With r2SCAN, we obtain for Zr4Co2N (space group Fd-3m) a C11 of 263 GPa, a C12 of 98.3 GPa and a C44 of 79.2 GPa. With r2SCAN, we obtain for LaNi2AsP (space group P4/nmm) (remark: metallic, and in good metals electrons carry most of the heat) a K/μ of 1.97, a longitudinal sound velocity v_L of 5.48 km/s, a transverse speed of sound of 3.01 km/s, an average sound velocity of 3.36 km/s, a T_Debye of 395 K and a lower limit of lattice thermal conductivity of 1.0 W/mK. With r2SCAN+rVV10, we obtain for cubic F1 In2 La6 N1 (space group Fm3̄m) a C_abs/V of a small sphere in water (400–700 nm) of 25 μm²/μm³ and a C_abs/V of a small sphere in water (700–1350 nm) of 5.2 μm²/μm³. With r2SCAN, we obtain for tetragonal Au1 O2 Y2 (space group I4/mmm) an E_f of -2.84 eV/atom. With r2SCAN+rVV10, we obtain for KNaAgSb (space group P21/m) an energy above the convex hull of 5 meV/atom, an E_coh of 2.45 eV/atom, a D_calc of 4.12 g/cm^3 and a SOC-corrected formation energy of -0.447 eV/atom. With r2SCAN+rVV10, we obtain for NaTlBr3 (space group C2/c) a V_zz at the Na nucleus of 0.72 ×10²¹ V/m², an EFG asymmetry (Na) of 0.53, a magnitude of the Na quadrupole coupling constant of 1.82 MHz and a highest ν_NQR(Na) of 0.952 MHz. With r2SCAN, we obtain for orthorhombic Ga2 La1 Y1 (space group Amm2) a Ga–Ga nearest-neighbor distance of 2.62 angstrom, a nearest-neighbour Y–Ga distance of 3.12 angstrom and a nearest-neighbour La–Ga distance of 3.17 angstrom. With r2SCAN, we obtain for tetragonal As1 Ca1 Pt3 (space group P4/nmm) an average net Bader charge per Ca atom of 1.47 e, an average net Bader charge per Pt atom of -0.52 e and an average net Bader charge per As atom of 0.08 e. Calculations on hexagonal Al6 Ga2 Rh1 (space group P6̄2m) with r2SCAN yield a L* (CIELAB colour) of 88, a CIELAB a* of -2, a CIELAB b* (+ yellow, − blue) of 2 and a C*_ab of 2. Calculations on LaAu2Zn5 (space group Immm) with r2SCAN yield a L* (CIELAB colour) of 87, a CIELAB a* of -2, a CIELAB b* (+ yellow, − blue) of 5 and a C*_ab of 5. Calculations on TlSmSiSe4 (space group P21/m) with r2SCAN+rVV10 yield an electron effective mass for density of states calculations of 0.95 mₑ, an effective density of states at the conduction band edge at 300 K of 2.3e+19 cm⁻³, an E_CB2 − E_CB1 of 0.36 eV, a valence-band hole effective mass of 0.93 mₑ, a hole DOS mass m_dh of 1.2 mₑ and a N_v at 300 K of 3.3e+19 cm⁻³. With r2SCAN, we obtain for hexagonal In3 Ir1 Sc3 Sn2 (space group P6̄2m) an imaginary dielectric function ε_2 (interband only) at 3 eV of 22 and an imaginary dielectric function ε_2 (interband only) at 5 eV of 8.4. With r2SCAN shifted to the HSE06 gap + spin-orbit coupling, we obtain for rhombohedral Hg1 Sn2 Sr4 (space group R3̄m) a static index of refraction (electronic only) of 4.32, an optical dielectric constant of 18.7, a real part of the complex refractive index at 589 nm of 3.24, a long-wavelength birefringence of 0.110, a refractive-index anisotropy at 589 nm of 0.066 and a photon energy at which the direct absorption coefficient reaches 1 μm⁻¹ of 0.80 eV. With r2SCAN, we obtain for orthorhombic Sc1 Y1 Zn4 (space group Immm) an imaginary dielectric function ε_2 (interband only) at 3 eV of 8.0 and an imaginary dielectric function ε_2 (interband only) at 5 eV of 9.8. With r2SCAN, we obtain for monoclinic O7 P2 Pb1 Zn1 (space group P2₁/c) an electron effective mass for density of states calculations of 1.1 mₑ, an effective density of states at the conduction band edge at 300 K of 3e+19 cm⁻³, an E_CB2 − E_CB1 of 0.30 eV, a valence-band hole effective mass of 3.7 mₑ, a hole DOS mass m_dh of 6.1 mₑ and a N_v at 300 K of 3.8e+20 cm⁻³. With r2SCAN, we obtain for Sr2ZnPtO6 (space group C2/m) a V_zz at the Sr nucleus of -2.97 ×10²¹ V/m², an EFG asymmetry (Sr) of 0.63, a magnitude of the Sr quadrupole coupling constant of 21.9 MHz, a highest ν_NQR(Sr) of 3.53 MHz, a V_zz at the Zn nucleus of -0.72 ×10²¹ V/m² and an EFG asymmetry (Zn) of 0.85. With r2SCAN, we obtain for tetragonal Au1 Ni5 Zn4 (space group P4/mmm) a R at λ = 450 nm of 45 %, a R at λ = 550 nm of 57 %, a R at λ = 633 nm of 61 % and a R at λ = 650 nm of 62 %. Calculations on orthorhombic In1 Pd1 Rh1 Zn1 (space group Pmmm) with r2SCAN yield a 5s-projected electron count per In site in the occupied bands of 1.1, a band center ε_5s − E_F of occupied In states of -6.85 eV, a 5p-projected electron count per In site in the occupied bands of 2.3 and a band center ε_5p − E_F of occupied In states of -4.11 eV. With r2SCAN+rVV10, we obtain for Cs2HgGeCl6 (space group Fm-3m) an E_f of -1.54 eV/atom. With r2SCAN+rVV10, we obtain for CsRb4CuO2Se (space group P4/mmm) an electron effective mass for density of states calculations of 0.97 mₑ, an effective density of states at the conduction band edge at 300 K of 2.4e+19 cm⁻³, an E_CB2 − E_CB1 of 1.36 eV, a valence-band hole effective mass of 3.9 mₑ, a hole DOS mass m_dh of 9.7 mₑ and a N_v at 300 K of 7.5e+20 cm⁻³. Calculations on tetragonal Fe1 Hf1 Ru1 Sc1 (space group P4mm) with r2SCAN yield an absolute local spin moment on Sc including SOC of 0.26 Bohr magnetons, an absolute local spin moment on Hf including SOC of 0.23 Bohr magnetons and an absolute local spin moment on Fe including SOC of 2.11 Bohr magnetons. Calculations on tetragonal Mn1 Pt6 Zn1 (space group P4/mmm) with r2SCAN yield a manganese site moment of 4.04 Bohr magnetons. Calculations on Sr2AgFe2N3 (space group C2/c) with r2SCAN yield a V/N of 16.1 Å³ per atom. With r2SCAN, we obtain for ZrPdGa (space group P-6m2) a C_abs/V of a small sphere in water (400–700 nm) of 15 μm²/μm³ and a C_abs/V of a small sphere in water (700–1350 nm) of 5.4 μm²/μm³. Calculations on Li2PbGeTe4 (space group Cm) with r2SCAN+rVV10 yield a m_h* (4° from a) of 1.1 mₑ and an effective mass of holes in the plane normal to that direction of 0.41 mₑ. With r2SCAN, we obtain for monoclinic Au8 Ni2 Zn1 (space group C2/m) an intraband plasma frequency of 4.97 eV, a Fermi velocity v_F (rms) of 5.75 ×10⁵ m/s, a product of electrical resistivity ρ and carrier mean free path λ of 12.2 ×10⁻¹⁶ Ω m², a minimum unscreened plasma frequency of 4.69 eV, a largest principal plasma frequency of 5.32 eV and a resistivity scaling figure of merit ρλ for the best axis of 11.0 ×10⁻¹⁶ Ω m². With r2SCAN+rVV10, we obtain for trigonal Cl6 Li1 Rh1 Tl2 (space group P3̄m1) a C11 of 48.1 GPa, a C12 of 16.9 GPa, a C13 of 6.3 GPa, a C33 of 38.6 GPa, a C44 of 1.7 GPa and a C14 of 0.9 GPa. Calculations on cubic Fe1 Ti1 Zn4 (space group F4̄3m) with r2SCAN yield an unscreened intraband plasma energy of 3.42 eV, a lowest plasmon frequency of 14.20 eV, a Q_LSP (−ε′/ε″) at 633 nm of 0.46, a solar absorptance of an opaque sample of 41 %, a luminous transmittance T_lum for a 10 nm thin film of 27 % and a ⟨ε_2^inter⟩ (800–2500 nm) of 38. With r2SCAN+rVV10, we obtain for triclinic Au2 In1 Sb1 Se4 (space group P1) a K/μ of 3.13, a longitudinal sound velocity v_L of 2.18 km/s, a transverse speed of sound of 1.03 km/s, an average sound velocity of 1.16 km/s, a T_Debye of 114 K and a lower limit of lattice thermal conductivity of 0.26 W/mK. With r2SCAN, we obtain for rhombohedral Mg1 Sc2 Zr1 (space group R3m) an intraband plasma frequency of 2.48 eV, a Fermi velocity v_F (rms) of 2.64 ×10⁵ m/s, a product of electrical resistivity ρ and carrier mean free path λ of 23.4 ×10⁻¹⁶ Ω m², a minimum unscreened plasma frequency of 1.23 eV, a largest principal plasma frequency of 2.91 eV and a resistivity scaling figure of merit ρλ for the best axis of 17.5 ×10⁻¹⁶ Ω m². Calculations on Pb3Zr2TiO9 (space group Cm) with r2SCAN yield a K/μ of 2.49, a longitudinal sound velocity v_L of 4.89 km/s, a transverse speed of sound of 2.50 km/s, an average sound velocity of 2.80 km/s, a T_Debye of 345 K and a lower limit of lattice thermal conductivity of 0.94 W/mK. Calculations on C15H10N4O2 (space group P-1) with r2SCAN+rVV10 yield a CBM effective mass of 4.30 mₑ.